A surface Si atom (bonded to 4 O, and to O of the adsorbate; 1.1 Å below the adsorbate-free surface's top heavy atom; one of 2 alike) beside intact adsorbed Hf(OMe)4 on dried a-SiO2 slab with a free OH coverage of 1.4 nm⁻² and strained Si exposed at the surface (coverage = 0.69/nm2) was studied in r2SCAN+rVV10 (remark: one small patch, and a learned potential made the glass; the surface is metastable, as it has a lower form; at best metastable, as a reacted form is lower), where its minimum Si–O bond length equals 1.66 Å, its longest Si–O bond length equals 1.75 Å and its d(Si–O_ads) equals 1.85 Å.